1. Cs2FeCdC6N6 in Fm-3m: BLYP theoretical VBM–CBM gap 4.07 eV
2. BAlIn<sub>2</sub>N<sub>3</sub>P in Amm2, no. 38: HSE12s theoretical VBM–CBM gap 1.11 eV
3. LaAu<sub>4</sub>Ag<sub>2</sub> in I4/mmm, no. 139: HSE12s theoretical VBM–CBM gap 0.00 eV
4. K<sub>2</sub>HgSiSe<sub>4</sub> in I-42m, no. 121, -1.2% uniaxial strain along [001]: HSE theoretical VBM–CBM gap 2.81 eV